First-principles data

CaC2-type BaO2 was studied in PBE0, where its calculated E_gap equals 4.48 eV.
the Os-In-Ga compound OsIn2Ga (space group P4_2/mnm, #136) was studied in evGW0, where its calculated E_gap equals 0.82 eV.